DFT results

formula, space group, system, measured, method, formation energy from the elements [eV/atom]
monoclinic Ag7Sn3, No. 11, -, -, r2SCAN+rVV10, 0.0
tetragonal TiCo4Ga3, No. 139, -, -, DFT (r2SCAN), -0.3
monoclinic PbYF5, No. 15, -, -, DFT (r2SCAN), -3.7
hexagonal NbS2 (niobium disulphide), No. 194, -, NbS2 (phase not stated): formation enthalpy = -356 kJ/mol (298.15 K), r2SCAN+rVV10, -1.2
trigonal Mg36N, No. 164, spin-unpolarized, -, DFT (r2SCAN), 0.0
monoclinic Mg2NiO3, No. 12, -, -, DFT (r2SCAN), -2.4
hexagonal Ca3PbBr8, No. 186, -, -, HSEsol, -1.9
ThNi2Sn2, P4/nmm, -, -, DFT (r2SCAN), -0.5
orthorhombic Zr4InN2, No. 63, -, -, DFT (r2SCAN), -1.2
tetragonal Fe2NiPt4Cu, No. 99, -, -, DFT (r2SCAN), -0.3
trigonal HgSb2, No. 164, -, -, DFT (r2SCAN), 0.0
Mn2Ge3O8, C2/m, -, -, hybrid DFT (HSE06), -1.8
orthorhombic CdBe2Se3, No. 43, -, -, hybrid DFT (HSE06), -0.8
trigonal Lu3As2Se, No. 164, -, -, r2SCAN+rVV10, -1.8
Cd4BeSe5, I-4, -, -, HSEsol, -0.8
orthorhombic HoNiGa4, No. 63, -, -, DFT (r2SCAN), -0.6